Formula; Symmetry; System; Theory; Calculated smallest direct gap [eV]
Ge2STe; Cm; at 2 GPa; GGA-PBE; 0.452